1. strontium selenate [Cmce]: r²SCAN formation energy per atom -1.83 eV per atom [experiment: SrSeO4 (P21/c): formation enthalpy = -1143 kJ/mol, or -1.974 eV/atom (298 K)]
2. In8Mg2Sn [C2/m]: r²SCAN formation energy per atom -0.02 eV per atom